With transition-state theory on HSE06-D3(BJ)//r²SCAN+rVV10, we obtain for the reaction O-[C3H7Cl2Si]* + Hf(NMe2)4 → O-Hf(NMe2)3* + [C3H7Cl2Si]NMe2* (Hf(NMe2)4 = tetrakis(dimethylamido)hafnium) at a full inhibitor layer of trichloro(propyl)silane (bound by Si(nPr)Cl3 + H* → SiC3H7Cl2* + HCl; 2.5 per nm²), less one molecule per cell, on amorphous HfO2 with 6.7 OH/nm² (1.19 nm² supercell, gas pressure 10 Pa) (remark: not checked against measurements; a by-product's leaving isn't counted; a higher saddle may lie on the way; an unconfirmed saddle; one patch of a glass that a learned potential made; the product can fall back, so it assumes a further step that takes 1 s; with estimated vibrations) a log10 of the net rate per site in s⁻¹, ignoring competing reactions (150 °C) of -9.8, a log10 of the net rate per site in s⁻¹, ignoring competing reactions (250 °C) of -11.9 and a log10 of the net rate per site in s⁻¹, ignoring competing reactions (350 °C) of -13.4.